Ce2N2Te (space group I4/mmm) by HSE06 -> computed electronic band gap 1.48 eV
orthorhombic Mg₂RhPd (space group Pmma, no. 51) by r²SCAN -> theoretical density 7.07 g/cm³, E_compound − E_competing phases 6 meV per atom, E_coh 3.87 eV atom⁻¹, total density of states (TDOS) at EF 0.27 per eV per atom
monoclinic CaMgF₄ (space group C2/c, no. 15) by a learned potential, on slabs that it relaxed and DFT didn't -> average surface energy of the equilibrium crystal shape from slabs relaxed with a machine-learned potential rather than DFT 0.63 J/m^2, Wulff area fraction of the main facet family from slabs relaxed with a machine-learning potential but not with DFT 45 %, flatness of the Wulff polyhedron based on surface slabs relaxed only with a machine-learned force field 1.02, elongation of the Wulff construction from slabs optimized with a machine learning interatomic potential but not with DFT 1.24, sphericity of the equilibrium crystal shape from slabs relaxed with a machine-learning potential rather than DFT 0.90
monoclinic PdPtCu (space group C2/m, no. 12) by r²SCAN -> shear elastic modulus 68 GPa, elastic modulus 185 GPa